[r2SCAN] hydrogen interstitial close to the amorphous Al2O3/amorphous SiO2 interface, within amorphous Al2O3, 2.6 Å off interface 1, attached to 1 O in charge state q = +1, to 2 Al in charge state q = -1 (remark: one site in one model; a metastable level in HSE06; includes a wider rearrangement of the stack; the H stays a proton, with its electrons on the stack's own atoms; the same calculation in HSE06 missed its lab check): transition level above valence band of amorphous Al2O3 (+1/0) = 4.08 eV